Compound  Symmetry  System  Functional  Result
NbNiAl2  I-4m2  -  revPBE  formation energy -0.27 eV atom⁻¹
PdAuSn8  C222  -1.5% biaxial strain in the (001) plane  r2SCAN  volume 24.3 Å³/atom